1. CoPtTi₂Si₄ (#6): GGA-PBEsol cell volume per atom 13.9 A^3/atom
2. Y4PtAl3 (Pmm2): BEEF-vdW cell volume per atom 24.1 A^3/atom